Calculated properties

| formula | system | functional | remark | result |
|---|---|---|---|---|
| Si(001)-(2×1):H at an in-plane strain of +3.0% | reaction SiH4(g) + H* → SiH3* + H2(g) (exchange with a surface group; the molecule's Si atom gives one of its own H atoms to the leaving group, and takes the surface's) at a surface Si atom, 2.51 nm² cell | transition-state theory on rev-vdW-DF2//r²SCAN+rVV10 | not checked against measurements | log10 of the reaction rate per free site in s⁻¹ from the gas at 1 Torr and 400 °C -10.4; log10 of the reaction rate per free site in s⁻¹ from the gas at 1 Torr and 600 °C -6.8; log10 of the reaction rate per free site in s⁻¹ from the gas at 1 Torr and 800 °C -4.6; log10 of the reaction rate per free site in s⁻¹ from the gas at 1 Torr and 1000 °C -3.0; common logarithm of the rate constant in s⁻¹ for the adsorbed reactant to cross the barrier at 400 °C -3.0 |
| amorphous SiO2 with 4.1 OH per nm² | etch step (*O)SiF3 + FNO(g) → *ONO + SiF4(g) (FNO breaking the last Si-O back bond; once the site has reacted with 2 HF), at the Si that starts bonded to F at 1.56, F at 1.57, F at 1.57 and O at 1.60 Å, whose 1.60 Å bond breaks, 1.45 nm² cell | transition-state theory on r²SCAN+rVV10 | this method missed its lab check on barriers; a lower path may exist; one patch of a glass that a learned potential made; one site of one small amorphous model; the products lie above the transition state; the surface is metastable, as it has a lower form | log10 of the reaction rate per free site in s⁻¹ from the gas phase at 1 Torr and 25 °C 2.1; log10 of the reaction rate per free site in s⁻¹ from the gas phase at 1 Torr and 250 °C 1.8; log10 of the reaction rate per free site in s⁻¹ from the gas phase at 1 Torr and 600 °C 1.9; log10 of the rate constant in s⁻¹ for passage from the adsorbed state through the TS at 25 °C 5.5; log10 of the rate constant in s⁻¹ for passage from the adsorbed state through the TS at 250 °C 8.0; log10 of the rate constant in s⁻¹ for passage from the adsorbed state through the TS at 600 °C 9.4 |
| Ge(001)-(2×1) with all other surface sites capped by H | reaction SiH2Cl2(g) → SiHCl2* + H* (dissociative adsorption) at the two atoms of one dimer (bare Ge and bare Ge), 2.56 nm² cell | transition-state theory on RPBE//r²SCAN+rVV10 | r2SCAN+rVV10 missed its lab check on barriers | log10 of the reaction rate per free site in s⁻¹ from the gas at 1 Torr and 300 °C -5.6; log10 of the reaction rate per free site in s⁻¹ from the gas at 1 Torr and 400 °C -4.6; log10 of the reaction rate per free site in s⁻¹ from the gas at 1 Torr and 500 °C -3.8 |
| bare anatase TiO2(101) | etch step *TiF2 + HF(g) → *TiF2-F + H (on 1 O) (HF splitting its H-F bond; once the site has reacted with 2 HF), 1.16 nm² cell | transition-state theory on ωB97M-V//r²SCAN+rVV10 | not checked against measurements; a lower path may exist | log10 of the reaction rate per free site (s⁻¹) from the gas at 1 Torr and 250 °C 3.3; log10 of the reaction rate per free site (s⁻¹) from the gas at 1 Torr and 600 °C 3.0; lg(k/s⁻¹) at 25 °C, reactant already adsorbed 3.6; lg(k/s⁻¹) at 250 °C, reactant already adsorbed 7.4; lg(k/s⁻¹) at 600 °C, reactant already adsorbed 9.4 |
| (2×4) mixed-dimer phase of the bare GaP(001) surface | reaction AsH3(g) → AsH2* + H* (dissociative adsorption; AsH2 goes to the Ga atom and H to the P atom) at the two atoms of one dimer (bare Ga and bare P), 2.36 nm² cell | transition-state theory on rev-vdW-DF2//r²SCAN+rVV10 | r2SCAN+rVV10 missed its lab check on barriers | log10 of the reaction rate per free site in s⁻¹ from the gas at 1 Torr and 400 °C -0.1; log10 of the reaction rate per free site in s⁻¹ from the gas at 1 Torr and 550 °C 0.5; log10 of the reaction rate per free site in s⁻¹ from the gas at 1 Torr and 700 °C 0.9; common logarithm of the rate constant in s⁻¹ for the adsorbed reactant to cross the barrier at 400 °C 7.2; common logarithm of the rate constant in s⁻¹ for the adsorbed reactant to cross the barrier at 550 °C 8.2; common logarithm of the rate constant in s⁻¹ for the adsorbed reactant to cross the barrier at 700 °C 8.9 |
| clean Si0.75Ge0.25(001)-2×1, strained to the lattice of Si (−1.0%) | reaction AsH3(g) → AsH2* + H* (dissociative adsorption) at the two atoms of one dimer (bare Ge and bare Ge), 2.36 nm² cell | transition-state theory on rev-vdW-DF2//r²SCAN+rVV10 | r2SCAN+rVV10 missed its lab check on barriers; one random arrangement of the alloy | log10 of the reaction rate per free site in s⁻¹ from the gas at 1 Torr and 400 °C 1.6; log10 of the reaction rate per free site in s⁻¹ from the gas at 1 Torr and 600 °C 1.8; log10 of the reaction rate per free site in s⁻¹ from the gas at 1 Torr and 800 °C 2.0; log10 of the reaction rate per free site in s⁻¹ from the gas at 1 Torr and 1000 °C 2.2 |
| fluorinated (-111)-oriented slab of monoclinic HfO2 with 18.3 × 10¹⁴ fluorine atoms per cm² | ligand transfer F* + Hhfac → hfac* + HF, which hands hfac to a top Hf atom (originally bonded to 5 F and 3 O), 1.31 nm² cell | transition-state theory on HSE06-D3(BJ)//r²SCAN+rVV10 | r2SCAN+rVV10 missed its lab check on barriers; the barrier may be largely the molecule's release from another site; the starting site has a lower form; the surface is metastable, as it has a lower form | log10 of the reaction rate per free site (s⁻¹) from the gas at 1 Torr and 150 °C -7.1; log10 of the reaction rate per free site (s⁻¹) from the gas at 1 Torr and 250 °C -5.9; log10 of the reaction rate per free site (s⁻¹) from the gas at 1 Torr and 350 °C -5.1; lg(k/s⁻¹) at 150 °C, reactant already adsorbed -1.5; lg(k/s⁻¹) at 250 °C, reactant already adsorbed 1.2; lg(k/s⁻¹) at 350 °C, reactant already adsorbed 3.0 |
| otherwise H-covered Si(001)-2×1 | reaction Si2H6(g) → SiH3* + SiH3* (dissociative adsorption; SiH3 goes to the Ge atom and SiH3 to the Si atom) at neighbouring atoms of two dimers in one row (bare Si and bare Ge), 2.36 nm² cell | transition-state theory on rev-vdW-DF2//r²SCAN+rVV10 | r2SCAN+rVV10 missed its lab check on barriers | log10 of the reaction rate per free site in s⁻¹ from the gas at 1 Torr and 400 °C 3.3; log10 of the reaction rate per free site in s⁻¹ from the gas at 1 Torr and 600 °C 3.0; log10 of the reaction rate per free site in s⁻¹ from the gas at 1 Torr and 800 °C 2.8; log10 of the reaction rate per free site in s⁻¹ from the gas at 1 Torr and 1000 °C 2.7; common logarithm of the rate constant in s⁻¹ for the adsorbed reactant to cross the barrier at 400 °C 9.1; common logarithm of the rate constant in s⁻¹ for the adsorbed reactant to cross the barrier at 600 °C 9.8 |
| β-Si3N4(0001) with 6.0 NH2 and 6.0 NH per nm² | reaction N-Ta(NMe2)4* + NH3 → N-Ta(NH2)(NMe2)3* + HNMe2 (co-reactant's ligand exchange; following N-H* + Ta(NMe2)5 → N-Ta(NMe2)4* + HNMe2; the grafted Ta is bonded to one NH of the surface), 1.50 nm² cell | transition-state theory on RPBE//r²SCAN+rVV10 | r2SCAN+rVV10 missed its lab check on barriers | log10 of the reaction rate per free site in s⁻¹ from the gas at 1 Torr and 100 °C -16.4; log10 of the reaction rate per free site in s⁻¹ from the gas at 1 Torr and 200 °C -12.6; log10 of the reaction rate per free site in s⁻¹ from the gas at 1 Torr and 300 °C -10.1; log10 of the reaction rate per free site in s⁻¹ from the gas at 1 Torr and 400 °C -8.3 |
| bare wurtzite ZnO(10-10) | ligand transfer O* + CF4 → O-CF3* + F*, which hands F to a top Zn atom (originally bonded to 3 O), 1.34 nm² cell | transition-state theory on RPBE//r²SCAN+rVV10 | not checked against measurements | log10 of the reaction rate per free site (s⁻¹) from the gas at 1 Torr and 150 °C -27.9; log10 of the reaction rate per free site (s⁻¹) from the gas at 1 Torr and 250 °C -22.1; log10 of the reaction rate per free site (s⁻¹) from the gas at 1 Torr and 350 °C -18.1 |
| β2 phase of the otherwise clean GaAs(001)-(2×4) surface | reaction PH3(g) + CH3* → PH2* + CH4(g) (exchange with a surface group; the molecule's H atom bonds to the surface group's C atom, and the rest of the molecule stays on the surface) at a surface Ga atom at the trench's edge, a neighbouring As bears H, 2.55 nm² cell | transition-state theory on rev-vdW-DF2//r²SCAN+rVV10 | not checked against measurements | log10 of the reaction rate per free site in s⁻¹ from the gas at 1 Torr and 400 °C -4.3; log10 of the reaction rate per free site in s⁻¹ from the gas at 1 Torr and 550 °C -3.1; log10 of the reaction rate per free site in s⁻¹ from the gas at 1 Torr and 700 °C -2.2; common logarithm of the rate constant in s⁻¹ for the adsorbed reactant to cross the barrier at 400 °C 1.7; common logarithm of the rate constant in s⁻¹ for the adsorbed reactant to cross the barrier at 550 °C 3.6; common logarithm of the rate constant in s⁻¹ for the adsorbed reactant to cross the barrier at 700 °C 4.9 |
| otherwise H-saturated 4H-SiC(11-20) | reaction SiH4(g) → SiH3* + H* (dissociative adsorption; SiH3 goes to the C atom and H to the Si atom) at two bonded surface atoms (bare Si and bare C), 1.07 nm² cell | transition-state theory on ωB97M-V//r²SCAN+rVV10 | r2SCAN+rVV10 missed its lab check on barriers | log10 of the reaction rate per free site in s⁻¹ from the gas at 1 Torr and 1100 °C 3.1; log10 of the reaction rate per free site in s⁻¹ from the gas at 1 Torr and 1350 °C 3.1; log10 of the reaction rate per free site in s⁻¹ from the gas at 1 Torr and 1600 °C 3.1; common logarithm of the rate constant in s⁻¹ for the adsorbed reactant to cross the barrier at 1100 °C 10.9 |